DFT results

formula, space group, system, method, remark, result
ordered Hf0.5Zr0.5O2, No. 7, "silicon atom occupying a hafnium lattice site complexed with a nitrogen atom occupying an oxygen lattice site (Si_{Hf}–N_{O}), polar orthorhombic phase, Hf and Zr in alternate (001) planes, charge +2, at a 4-fold site of O, C1 symmetry", PBEsol at r²SCAN's lattice, -, bond length r(N–O) in the defect centre 1.363 angstrom; average distance between the defect Si atom and 3 neighboring O atoms 1.665 angstrom
HfO2, No. 29, "zirconium atom occupying a hafnium lattice site complexed with a nitrogen atom occupying an oxygen lattice site (Zr_{Hf}–N_{O}), charge +1, at a 3-fold site of O, C1 symmetry", RPBE at r²SCAN's lattice, the structure may be metastable in r2SCAN, bond length r(N–O) in the defect centre 1.551 angstrom